Ge4 S1 Se2 Te1 (Pm, no. 6) (ε_[100] = +1.2%, uniaxial) was studied in rev-vdW-DF2, where its calculated smallest direct gap equals 0.719 eV.